When Sc4Pd [I4/mmm] is calculated with r2SCAN+rVV10, the V/N is 22.1 A^3/atom.